First-principles data

KZnP (P63/mmc), (11-20) surface, 4.0 Å film by r2SCAN+rVV10 -> specific surface energy 0.63 J/m^2
Mo5NbTi2 (No. 139) by PET-OMAD-S (machine-learned potential) -> formation enthalpy -0.10 eV atom⁻¹
Al2FeBiO6 (No. 146), neutral V_{O} (3-fold site), 40 atoms/cell by r2SCAN+rVV10 (remark: not the ground state; doubtful: a label or description may not fit the structure that was computed) -> net spin magnetic moment per cell 18 μ_B, maximum site-projected spin moment 3.921 μ_B
Al6PtNiCo4 (No. 12) by HSE -> computed bandgap 0.00 eV
MnMg4STe4 (No. 82), (100) surface, film thickness 19.7 Å by HISS -> maximum site-projected spin moment 4.598 μ_B
Ta5Si3 (No. 69), Ag_{Ta} (11-fold site), substituted fraction x = 1/20 by TM -> electronic DOS in a window of about ±0.4 eV centered on the Fermi energy 0.343 states/eV per atom
Mo2Ti4Si5 (No. 15), As_{Si} (next to 4 Mo, 2 Si and 4 Ti), substituted fraction x = 1/20 by GGA-PBEsol -> substitution energy E_sub 0.66 eV
K2NiF4-type RuSr2O4, N_{O} (next to 1 Ru), substituted fraction x = 1/20 by r²SCAN -> substitution energy E_sub 4.19 eV
Y5Te (No. 123) by PET-OMat-S (machine-learned potential) -> softest optical mode frequency at q = 0 (negative if unstable) 48.64 cm-1
SnCuAg2Se4 (No. 82), neutral V_{Sn}, 32 atoms/cell by HSE -> electronic DOS in a window of about ±0.4 eV centered on the Fermi energy 0.562 states/eV per atom
PtGaAlIn6O8 (No. 216) by HISS+SOC -> computed bandgap 2.19 eV
La2AgCu (P4/mmm), (110) surface, 13.1 Å film by HSE -> electron work function 2.84 eV
Sr2Au5Al5 (Pmmm), In substituting for Al (next to 3 Al and 5 Au), 1 in 10 by GGA-PBEsol -> substitution energy E_sub 0.41 eV
SnRhMnTi (No. 216), Fe_{Mn}, substituted fraction x = 1/8 by r²SCAN (remark: doubtful: the cells may be in different spin or electronic states, so their differences needn't come from the stated change) -> a-axis lattice constant 6.329 Å, average distance from the impurity site to the 8 nearest atoms 2.683 Å, relative change in volume per atom 7.770 %
RhTi3Hf2 (No. 166) by r²SCAN -> electronic DOS in a window of about ±0.4 eV centered on the Fermi energy 1.205 states/eV per atom
cubic BaSi2 by PBEsol+SOC -> computed highest occupied to lowest unoccupied eigenvalue gap 0.000 eV
Sc4Y (No. 87) by HSE -> electronic DOS in a window of about ±0.2 eV centered on the Fermi energy 1.449 states/eV per atom
ZrSSe (No. 6), Nb_{Zr} (next to 4 S and 2 Se), substituted fraction x = 1/8 by BEEF-vdW (remark: doubtful) -> net spin magnetic moment per cell 0.997 μ_B, maximum site-projected spin moment 0.559 μ_B
Pt2Ru (No. 139), neutral V_{Ru}, 27 atoms/cell by HISS -> electronic DOS in a window of about ±0.4 eV centered on the Fermi energy 0.744 states/eV per atom
Zn3Cd3SSe5 (No. 156) by HSE -> computed maximum gap around the Fermi energy 1.670 eV, computed highest occupied to lowest unoccupied eigenvalue gap 1.670 eV
W3Si4 (No. 139), (100) surface, film thickness 6.3 Å by HSE -> electronic DOS in a window of about ±0.2 eV centered on the Fermi energy 0.477 states/eV per atom
Sc5AsTe5 (No. 12), neutral V_{Te} (site 3 of 3), 33 atoms/cell by r²SCAN -> electronic DOS in a window of about ±0.4 eV centered on the Fermi energy 0.466 states/eV per atom
ordered InSe0.75S0.25 (No. 6) by GW (G0W0 from r2SCAN) -> computed bandgap 1.52 eV
Au2Ti2C (No. 166), (10-11) surface, film thickness 7.9 Å by HSE -> computed bandgap 0.00 eV
SrVO3 (P21/m), (010) surface, 4.0 Å film by r²SCAN -> specific surface energy 0.66 J/m^2
Cu6NiCo (No. 156) by r²SCAN -> V/N 11.3 A^3/atom
Al3ZnCo2 (No. 123) by GGA-PBEsol -> a-axis lattice constant 2.863 Å, unit-cell parameter c 9.087 Å, density 5.891 g/cm3, mean NN distance 2.473 Å, minimum nearest-neighbour distance 2.413 Å
KNa2Ag3P2 (R-3m), neutral Na interstitial, 32-atom cell, from the pure elements by LDA -> formation energy E_f 0.83 eV
epsilon-InSe (No. 187), Nb_{Se} (site 2 of 2), substituted fraction x = 1/16 by GAM (remark: doubtful: the moment doesn't fit the electron count, so bands are partly filled on this k-mesh) -> net spin magnetic moment per cell 0.779 μ_B, maximum site-projected spin moment 0.670 μ_B
Zn6S5Se (No. 5), (100) surface, film thickness 5.7 Å by LDA (remark: doubtful: it includes the strain energy of another functional's geometry) -> specific surface energy 0.66 J/m^2
VF3 (Pnma) by r²SCAN -> a-axis lattice constant 5.320 Å, b lattice parameter 7.426 Å, unit-cell parameter c 5.146 Å, density 3.527 g/cm3, mean NN distance 1.918 Å, minimum nearest-neighbour distance 1.911 Å [measured: VF3 (hexagonal, R-3c): density 3.363 g/cm³]
In2AgAu7Sb2 (No. 139), Bi_{Sb}, substituted fraction x = 1/4 by r²SCAN -> electronic DOS in a window of about ±0.4 eV centered on the Fermi energy 0.396 states/eV per atom